DFT results

Crystal	Case	Theory	Remark	Result
gaseous RuCl4	name: ruthenium tetrachloride	B2GP-PLYP-D3(BJ)//ωB97X-D3(BJ)	not checked against measurements; a ground state's spin is unsure; spin-contaminated	vertical electron affinity EA_v 2.71 eV
B19 CdAu	lattice parameters b < a < c	r2SCAN + Boltzmann transport with electron-phonon scattering	this method missed its lab check on Hall coefficients for a constant mean free path	initial slope dρ_H/dB of the ordinary Hall resistivity for B ∥ a at 295 K (negative if electron-like) -0.135 ×10⁻¹⁰ m³/C; ordinary Hall coefficient for B ∥ b and ωcτ ≪ 1 at 295 K (RH < 0 for electrons) -0.253 ×10⁻¹⁰ m³/C; ordinary Hall resistivity per unit field ρH/B at 295 K for weak B along c (negative for electron-like conduction) 0.035 ×10⁻¹⁰ m³/C; orientation-averaged normal Hall coefficient at 295 K (low field, negative for n-type conduction) -0.118 ×10⁻¹⁰ m³/C; phonon-limited Hall mobility at 295 K from direction-averaged transport coefficients 1.5 cm²/Vs